At the PBEsol on HSE06 geometries level, a lanthanum vacancy adjacent to substitutional fluorine on the oxygen site in hexagonal La₂O₃ (charge -3, spin 1/2, on the O site with 4 La at a mean 2.39 Å, about Cs symmetry, nucleus: La with 7 O at 2.31 to 2.72 Å, 3.96 Å from the atom with the most spin, mean of 2 alike) (remark: hardly checked against measurements for such a metal; the orbital term is left out, and may be large; the isotropic part lacks core polarization) shows an isotropic hyperfine constant a_iso of ¹³⁹La of 17.6 MHz and a b(¹³⁹La) (A∥ = a_iso + 2b) of 0.29 MHz.